1. ordered Si₀.₅Ge₀.₅ in No. 36, neutral Ge antisite on the Si site (Ge_{Si}), under +2.4% of biaxial strain in the (10-10) plane, 32-atom cell: DFT (PBEsol) average displacement of first-nearest-neighbor atoms away from the defect site 0.041 Å, maximum host-atom displacement 0.043 Å